Calculated properties

## NiV2O6 [C2/c], start: r²SCAN
DFT (r²SCAN) results
band gap of the r2SCAN run from which G0W0 starts: 2.30 eV

## MnSe$_2$O$_7$ [No. 147], start: r²SCAN
DFT (r²SCAN) results
band gap of the r2SCAN run from which G0W0 starts: 1.78 eV